Computed values

We ran r2SCAN on a neutral Al-on-Cu antisite in PtNiCuAl3 (P4mm) (24-atom cell) and found that its maximum change in position of a host atom is 0.228 Å.
When the (001) surface of Ge (germanium) (hydrogen-terminated film, 4.3 Å thick) is calculated with MACE-MPA-0 (machine-learned potential), the E_surf with the bulk solid and H₂ molecules as reference states is 0.570 J/m².
We ran PBE+D3(BJ) on substitutional zinc on the aluminum site (ZnAl) (site 3 of 3) in ordered Ba₀.₅Sr₀.₅Al₄ (No. 12) (on 1 of 24 sublattice sites) (remark: doubtful: it includes the strain energy of another functional's geometry) and found that its ΔE_sub is -0.13 eV.
When a freestanding sheet of ordered In₀.₅Ga₀.₅Se (No. 160) (layer count 1) is calculated with LDA (remark: doubtful), the ionization potential (IP) is 6.07 eV.
When Al₄P₃N (No. 215) is calculated with PBEsol, the formation energy is -0.64 eV atom⁻¹.
When the (101) surface of Na4SSe (P4/mmm) (11.5 Å film) is calculated with PBEsol, the EA is 1.82 eV.
We ran PBE+D4 on an ordered Mg₀.₅Cd₀.₅S₀.₅Se₀.₅(11-20) slab (No. 160) (8.3 Å thick film) and found that its ionization potential (IP) is 6.15 eV.
When ZrSe2 (P-3m1) is calculated with PET-OMat-S+D3(BJ) (machine-learned potential), the volume per atom is 24.4 A^3/atom.
We ran PBEsol on a B31 nickel monosilicide(001) slab (11.0 Å thick film) and found that its average nearest-neighbor distance is 2.260 Å, its height difference between the highest and lowest nuclei in the film is 9.572 Å and its smallest interatomic separation is 2.223 Å.
We ran r²SCAN+D3(BJ) on a freestanding sheet of 2H-niobium(IV) selenide (layer count 1) and found that its mean density of states in a window of roughly ±0.2 eV centred on EF is 0.918 states/eV per atom.
When ordered MoS₀.₇₅Te₁.₂₅ (No. 6) is calculated with PBE+D3(BJ), the average spacing between neighboring layers is 13.33 Å.
When Pd substituting for Ni (site 1 of 3) in PtNi3 (R-3m) (16.7% Pd) is calculated with PBEsol, the mean density of states in a window of roughly ±0.4 eV centred on EF is 1.450 states/eV per atom, the spin polarisation of the electronic states near the Fermi level is -60.30 %, the total magnetic moment per cell is 4.395 μB and the highest spin moment of any atom is 0.803 μB.
When a sheet of Hf3S5Se (Cm) (1 layer) is calculated with PBE+D3(BJ), the EA is 5.08 eV.
When the (100) surface of Li₃PS₄ (lithium tetrathiophosphate) (No. 121) (5.5 Å thick film) is calculated with r²SCAN+rVV10, the EA is 2.88 eV.
We ran SevenNet-0 (machine-learned potential) on a CoNiGeSi(010) slab (No. 11) (6.5 Å thick film) and found that its surface energy σ is 1.40 J/m².
When a BaFe₂PAs(100) slab (No. 107) (3.9 Å thick film) is calculated with PBE (remark: doubtful), the ionization potential (IP) is 4.24 eV.